Calculated properties

When sulfur trapped by the nitrogen vacancy in hexagonal tantalum nitride (TaN) (P-62m, #189) is calculated with r²SCAN+rVV10 on rescaled r²SCAN geometries (remark: not checked against measurements; the small cell strains the interstitial, raising its energy), the base-10 logarithm of the number of vacancies per host atom needed to bind half of the sulfur atoms at 100 °C is -54.0, the base-10 logarithm of the number of vacancies per host atom needed to bind half of the sulfur atoms at 400 °C is -29.7 and the base-10 logarithm of the number of vacancies per host atom needed to bind half of the sulfur atoms at 800 °C is -18.5.